formula, system, method, remark, "core-level C 1s binding-energy shift (relative to C bonded to 2 H, N and C in gaseous Hf(NEt2)4, a mean over 8 such atoms) [eV]"
α-cristobalite SiO2(101) slab with single (Q3) silanols at a coverage of 4.9 nm⁻², "C atom (in C8H19HfN2; bonded to H, N, C and Hf) of the adsorbed product of the step O-Hf(NEt2)3* → O-Hf(NEt2)(NEtCHMe)* + HNEt2 (earlier: Hf(NEt2)4 binds at O-H and loses NEt2 as HNEt2), 0.61 nm⁻² coverage", HSE06 ΔSCF on r2SCAN+rVV10 geometries, not checked against measurements; the product may have lower forms, -1.87